Crystal  Space group  Method  min E(other magnetic orders) − min E(altermagnetic orders) [meV per magnetic atom]
La5Co2Cu2  Ima2  DFT-r2SCAN  0.6
Ti11Co4Al9  Cmmm  DFT-r2SCAN  3.3